Computed values

According to PBEsol ΔSCF on r2SCAN+rVV10 geometries, a C atom (bonded to O and 2 C, and to Mo of the surface) of intact adsorbed acetylacetone (enol) on uncovered (110) face of molybdenum (coverage 0.89 × 10¹⁴ cm⁻²) (remark: not checked against measurements) has a core-level C 1s binding-energy shift (relative to C bonded to O and 2 C in gaseous Hacac, 1.25, 1.43 and 1.50 Å from its heavy neighbours, after adding the adsorbate-free surface's work function) of -2.04 eV. According to optB88-vdW//rev-vdW-DF2, a (001)-oriented surface of NbAl3 (niobium trialuminide) (I4/mmm, #139) (outer planes as cut: AlNb/Al2/AlNb/Al2 at depths of 0.0/2.2/4.3/6.5 Å, axes: 3.8 × 3.8 × 8.6 Å) (remark: not checked against measurements) has a work function of 4.62 eV. According to r2SCAN+rVV10, layered hexagonal Al0.75Sc0.25N doped with 8.33 cat% Y, held flat (fully relaxed Al32Sc12Y4N48 supercell, one special quasi-random structure) (remark: not checked against measurements) has a lattice constant a of 3.454 Å and a lattice constant c of 4.343 Å. At the ωB97M-V/SMD//B3LYP-D4 level, the Si–Si oxidation reaction between the HO2⁻ anion and the Si(OH)3–SiH2OH molecular cluster model of silicon in water (multistep oxidation in 1 M etchant with 3 extra explicit solvent waters) (remark: this method missed its lab check; rough, as its top isn't a saddle) shows a Gibbs energy barrier at 25 °C (largest rise from the reactants or any minimum reached first) of 27.1 kJ/mol and a log10 of the Eyring rate per bond in s⁻¹ (25 °C, 1 mol/L of etchant) of 8.0. At the r2SCAN + a Boltzmann size-effect model level, AuCu3-type YIn3 (Pm-3m) ((111) top surface, current along [10-1], single crystal with fully diffuse surfaces) (remark: not checked against measurements; its bulk resistivity comes from a calculation that missed its lab check) shows a thin-film resistivity at 295 K (5 nm thick) of 22.5 μΩ cm, a thin-film resistivity at 295 K (10 nm thick) of 18.2 μΩ cm and a thin-film resistivity at 295 K (20 nm thick) of 15.7 μΩ cm. According to r2SCAN on r2SCAN+rVV10 geometries, an N atom (bonded to 2 C and Zr, and to Ga of the surface) of intact adsorbed ZrCp(NMe2)3 on clean amorphous InGaZnO4 (coverage 0.86 × 10¹⁴ cm⁻²) (remark: one small patch, and a learned potential made the glass; at best metastable, as a reacted form is lower) has a Bader charge of N (ground state) of -1.26 e, a Bader charge of N (with the core hole, counting its charge) of -1.20 e and an adsorbate's gain of Bader electrons with the core hole (which overstates the charge transfer) of 0.24. According to ωB97X-D3(BJ), gaseous BH(OH)⁻ (singlet, anion of: hydrido(hydroxo)boron) has a harmonic wavenumber (mode 1 of 6 in ascending order) of 814 cm-1, a harmonic wavenumber (mode 2 of 6 in ascending order) of 925 cm-1, a harmonic wavenumber (mode 3 of 6 in ascending order) of 1065 cm-1, a harmonic wavenumber (mode 4 of 6 in ascending order) of 1174 cm-1, a harmonic wavenumber (mode 5 of 6 in ascending order) of 2128 cm-1 and a harmonic wavenumber (mode 6 of 6 in ascending order) of 3952 cm-1. At the scalar-relativistic MP2 level, a neutral O atom interacting with a second neutral O atom in vacuum (ΔE = E_pair − ΣE_atom, lowest electronic state identified) (remark: not checked against measurements; less sure, as one determinant describes the pair poorly) shows an interaction energy (0.3 Å apart) of 687.1 eV, an interaction energy (0.35 Å apart) of 479.7 eV, an interaction energy (0.4 Å apart) of 334.9 eV, an interaction energy (0.45 Å apart) of 233.6 eV and an interaction energy (0.5 Å apart) of 163.3 eV.